YNi₁₂B₆ [R-3m], r2SCAN-relaxed structure / r2SCAN+SOC + Boltzmann transport with a constant relaxation time (remark: the same calculation in r2SCAN missed its lab check on Hall coefficients for a constant mean free path) / low-field Hall coefficient R_0 for H ∥ a at T = 295 K: -0.811 ×10⁻¹⁰ m³/C / weak-field ordinary Hall constant at 295 K for a c-axis field (positive if hole-like): 1.40 ×10⁻¹⁰ m³/C / orientationally averaged weak-field ordinary Hall coefficient at 295 K: -0.074 ×10⁻¹⁰ m³/C
Hf₅ZnSb₃ [P6₃/mcm], r2SCAN-relaxed structure / PBEsol + Boltzmann transport with a constant relaxation time (remark: the same calculation in r2SCAN missed its lab check on Hall coefficients for a constant mean free path) / low-field Hall coefficient R_0 for H ∥ a at T = 295 K: 3.20 ×10⁻¹⁰ m³/C / weak-field ordinary Hall constant at 295 K for a c-axis field (positive if hole-like): -12.2 ×10⁻¹⁰ m³/C / orientationally averaged weak-field ordinary Hall coefficient at 295 K: -1.93 ×10⁻¹⁰ m³/C